First-principles data

Within DFT (r2SCAN), the (01-11) face of Bi2CuNi in P-3m1, #164 (spin-unpolarized) is found to have a vacuum work function of 4.3 eV.